alpha-Al2O3 (R-3c), Ge on Al's site next to interstitial O, charge 0, spin 1/2, about C1 symmetry / PBEsol on HSE06 geometries (remark: this charge is never the stable one) / total net spin on aluminum atoms: 0.00 electrons / total net spin on germanium atoms: 0.00 electrons / total net spin on oxygen atoms: 1.00 electrons